## orthorhombic Y<sub>2</sub>ScRh [Imm2]
r2SCAN meta-GGA results
V/N: 24 Å³/atom

## tetragonal YCuAgSi<sub>2</sub> [I-4m2]
r2SCAN meta-GGA results
interband imaginary permittivity ε″ at 3 eV: 14
interband imaginary permittivity ε″ at 5 eV: 9.9

## tetragonal TaO<sub>2</sub> [I4<sub>1</sub>/a]
r2SCAN meta-GGA results
bulk modulus: 254 GPa

## tetragonal Sr<sub>2</sub>MgAg<sub>3</sub>Sn<sub>4</sub> [P-4m2]
r2SCAN meta-GGA results
density of states at the Fermi level with spin-orbit coupling: 0.41 per eV per atom

## Hf4Cu2Zn5 [P2/m]
r2SCAN meta-GGA results
ratio of absorption cross-section to particle volume for a small sphere suspended in water at wavelengths of 400 to 700 nm: 19 μm²/μm³
ratio of absorption cross-section to particle volume for a small sphere suspended in water at wavelengths of 700 to 1350 nm: 5.1 μm²/μm³

## orthorhombic La<sub>3</sub>CTe [Pnma]
r2SCAN+rVV10 results
E<sub>f</sub>: -0.9 eV per atom

## rhombohedral Sr<sub>2</sub>Mg<sub>3</sub>Ga [R-3m]
r2SCAN meta-GGA results
interband imaginary permittivity ε″ at 3 eV: 6.2
interband imaginary permittivity ε″ at 5 eV: 2.5

## monoclinic Mn<sub>2</sub>AsPO<sub>7</sub> [Cm]
r2SCAN+U results
average Bader volume per Mn atom: 10.7 Å3
average Bader volume per As atom: 7.2 Å3
average Bader volume per P atom: 2.8 Å3
average Bader volume per O atom: 14.5 Å3

## triclinic C<sub>30</sub>H<sub>28</sub>N<sub>4</sub> [P-1]
r2SCAN+rVV10 results
electron DOS mass m<sub>de</sub>: 3.7 m_e
effective density of states for electrons at T = 300 K: 1.8e+20 cm^-3
energy separation to the next conduction band: 0.01 eV
hole mass: 5.5 m_e
hole DOS mass m<sub>dh</sub>: 6.1 m_e
N<sub>V</sub> (300 K): 3.8e+20 cm^-3

## monoclinic Na<sub>4</sub>FeRhO<sub>6</sub> [C2]
r2SCAN+U results
calculated energy band gap: 0.0 eV

## C28H24CoN6O8 [P-1]
r2SCAN+rVV10 results
d<sub>NN</sub>(H–O): 0.97 angstrom
d<sub>NN</sub>(N–H): 1.01 angstrom
d<sub>NN</sub>(H–C): 1.08 angstrom
d<sub>NN</sub>(N–C): 1.16 angstrom
d<sub>NN</sub>(C–O): 1.25 angstrom
C–C nearest-neighbor distance: 1.38 angstrom

## orthorhombic NbRhPt<sub>3</sub> [Cmcm]
r2SCAN meta-GGA results
ρλ along the worst axis: 18.0 ×10⁻¹⁶ Ω m²